First-principles data

| Compound | Space group | System | Theory | Remark | Result |
|---|---|---|---|---|---|
| Rh | Fm-3m | freestanding 0.67 nm thick membrane with (110) surface orientation, made, 5 layers of atoms, upper face decorated with ordered nitrogen adatoms at an areal density of 9.8 nm⁻² | DFT (r2SCAN) | magnetic here, unlike the bulk, perhaps spuriously; functionals differ widely on its moments | electronic density of states D(E_F) per atom of the conducting material 1.38 states/(eV atom) |
| NiSi2 | Fm-3m | free-standing wire, 0.86 nm across and running along [100],, 24 atoms per unit cell, composition Ni8Si16 | DFT (r2SCAN) | magnetic here, unlike the bulk, perhaps spuriously; another spin state competes | Fermi-level DOS per atom 0.421 states/(eV atom) |
| ZrN | Fm-3m | randomly distributed N vacancies, 12.0 defects per 100 lattice sites, i.e. 24% of the N sublattice | r2SCAN on PBEsol geometries | - | Fermi-level DOS per atom 0.39 states/(eV atom) |
| Au | Fm-3m | free-standing 1.07 nm diameter [100] nanowire, 21 atoms per repeat | DFT (r2SCAN) | - | Fermi-level DOS per atom 0.376 states/(eV atom) |
| Nb | Im-3m | freestanding 0.67 nm thick membrane with (111) surface orientation, made, 7-layer slab | PBEsol on rescaled r2SCAN geometries | functionals differ widely on its moments | Fermi-level DOS per atom 1.07 states/(eV atom) |
| TaN | P-6m2 | random substitution of nitrogen by carbon, 11.8 defects per 100 lattice sites, i.e. 24% of the N sublattice | LDA on PBEsol geometries | - | Fermi-level DOS per atom 0.42 states/(eV atom) |
| Al3Li | Pm-3m | randomly distributed Al vacancies, 5.8 defects per 100 lattice sites, i.e. 8% of the Al sublattice | DFT-PBEsol | - | Fermi-level DOS per atom 0.35 states/(eV atom) |
| NiAl | Pm-3m | chemical (antisite) disorder, long-range order parameter S = 0.00, with 1 fully ordered and 0 fully disordered | LDA on PBEsol geometries | the lattice partly rebuilt itself on relaxing; a cell changed shape, which a film might not allow | Fermi-level DOS per atom 0.45 states/(eV atom); total energy per atom referenced to the perfect lattice 0.260 eV/atom |